Computed values

When GdAu2Mg in Fm-3m (using the GdAu2Li cell parameters) is calculated with PET-OMat-S (machine-learned potential), the shear modulus (Hill average) is 12.12 GPa, the Young's modulus (Hill average) is 34.67 GPa, the elastic constant C11 is 101.0 GPa, the elastic constant C12 is 73.37 GPa, the elastic constant C44 is 11.12 GPa and the Poisson's ratio (Hill average) is 0.430.
When Cd5Ir6Al in Immm is calculated with PET-OMat-S (machine-learned potential), the shear modulus (Hill average) is 56.99 GPa, the Young's modulus (Hill average) is 152.8 GPa, the Poisson's ratio (Hill average) is 0.341, the longitudinal speed of sound in a polycrystal is 4.031 km/s, the transverse speed of sound in a polycrystal is 1.981 km/s and the elastic Debye temperature is 259.6 K.
When SbSeBr in P6_3mc is calculated with PET-OMAD-S+D3(BJ) (machine-learned potential), the shear modulus (Hill average) is 15.83 GPa, the Young's modulus (Hill average) is 40.64 GPa, the elastic constant C11 is 56.67 GPa, the elastic constant C12 is 25.19 GPa, the elastic constant C13 is 19.14 GPa and the elastic constant C33 is 45.04 GPa.
We ran PET-OMat-S (machine-learned potential) on Cs2ThI6 in Fm-3m and found that its shear modulus (Hill average) is 3.26 GPa, its Young's modulus (Hill average) is 8.48 GPa, its elastic constant C11 is 10.20 GPa, its elastic constant C12 is 5.41 GPa, its elastic constant C44 is 4.02 GPa and its Poisson's ratio (Hill average) is 0.298.
When Sr2FeZnO6 in Fm-3m is calculated with CHGNet 0.3.0 (machine-learned potential), the shear modulus (Hill average) is 41.44 GPa, the Young's modulus (Hill average) is 111.0 GPa, the Poisson's ratio (Hill average) is 0.340, the longitudinal speed of sound in a polycrystal is 5.645 km/s, the transverse speed of sound in a polycrystal is 2.782 km/s and the elastic Debye temperature is 404.3 K.
When antiperovskite Lu3AlC in Pm-3m is calculated with PET-OMat-S (machine-learned potential), the shear modulus (Hill average) is 73.90 GPa, the Young's modulus (Hill average) is 172.6 GPa, the elastic constant C11 is 195.9 GPa, the elastic constant C12 is 31.98 GPa, the elastic constant C44 is 68.98 GPa and the Poisson's ratio (Hill average) is 0.168.
When Ba2Ca4TiO8 in I4/mmm is calculated with MACE-MPA-0 (machine-learned potential), the shear modulus (Hill average) is 43.49 GPa, the Young's modulus (Hill average) is 112.0 GPa, the elastic constant C11 is 185.2 GPa, the elastic constant C12 is 45.00 GPa, the elastic constant C13 is 47.42 GPa and the elastic constant C33 is 145.9 GPa.
We ran SevenNet-l3i5 (machine-learned potential) on In2Si2S5O in Cm and found that its shear modulus (Hill average) is 24.67 GPa, its Young's modulus (Hill average) is 63.40 GPa, its Poisson's ratio (Hill average) is 0.285, its longitudinal speed of sound in a polycrystal is 4.735 km/s, its transverse speed of sound in a polycrystal is 2.596 km/s and its elastic Debye temperature is 312.5 K.
We ran MACE-MPA-0 (machine-learned potential) on MgCd2Zn2O5 in I-4m2 and found that its shear modulus (Hill average) is 29.97 GPa, its Young's modulus (Hill average) is 82.17 GPa, its elastic constant C11 is 163.5 GPa, its elastic constant C12 is 57.51 GPa, its elastic constant C13 is 95.94 GPa and its elastic constant C33 is 129.2 GPa.
We ran EAM (force field) on Ta4Pt3 in P6/mmm and found that its shear modulus (Hill average) is 48.93 GPa, its Young's modulus (Hill average) is 134.8 GPa, its elastic constant C11 is 264.1 GPa, its elastic constant C12 is 148.7 GPa, its elastic constant C13 is 133.9 GPa and its elastic constant C33 is 284.5 GPa.
When Fe4Co3Ni in Pmmm is calculated with EAM (force field), the shear modulus (Hill average) is 61.35 GPa, the Young's modulus (Hill average) is 164.5 GPa, the Poisson's ratio (Hill average) is 0.341, the longitudinal speed of sound in a polycrystal is 5.517 km/s, the transverse speed of sound in a polycrystal is 2.711 km/s and the elastic Debye temperature is 402.6 K.
When Pb4CdSnS6 in P2/m is calculated with PET-OMat-S (machine-learned potential), the shear modulus (Hill average) is 23.29 GPa, the Young's modulus (Hill average) is 61.21 GPa, the Poisson's ratio (Hill average) is 0.314, the longitudinal speed of sound in a polycrystal is 3.566 km/s, the transverse speed of sound in a polycrystal is 1.857 km/s and the elastic Debye temperature is 209.8 K.
When Ta2Ti2BiSb in I4mm is calculated with PET-MAD-S 1.6 (machine-learned potential), the shear modulus (Hill average) is 22.54 GPa, the Young's modulus (Hill average) is 62.55 GPa, the elastic constant C11 is 114.1 GPa, the elastic constant C12 is 61.44 GPa, the elastic constant C13 is 82.81 GPa and the elastic constant C33 is 195.5 GPa.
When ScAgZnAl in F-43m (on the lattice of ScCuZnAl) is calculated with MACE-MPA-0 (machine-learned potential), the shear modulus (Hill average) is 50.37 GPa, the Young's modulus (Hill average) is 135.4 GPa, the elastic constant C11 is 174.0 GPa, the elastic constant C12 is 130.0 GPa, the elastic constant C44 is 86.79 GPa and the Poisson's ratio (Hill average) is 0.344.
We ran MACE-MPA-0 (machine-learned potential) on LaPd6Sb in P4/mmm and found that its shear modulus (Hill average) is 38.24 GPa, its Young's modulus (Hill average) is 104.4 GPa, its elastic constant C11 is 176.5 GPa, its elastic constant C12 is 101.6 GPa, its elastic constant C13 is 109.9 GPa and its elastic constant C33 is 171.1 GPa.
We ran PET-OMat-S (machine-learned potential) on B7N2P5 in I-4m2 and found that its shear modulus (Hill average) is 165.7 GPa, its Young's modulus (Hill average) is 381.7 GPa, its elastic constant C11 is 426.7 GPa, its elastic constant C12 is 30.63 GPa, its elastic constant C13 is 80.25 GPa and its elastic constant C33 is 409.6 GPa.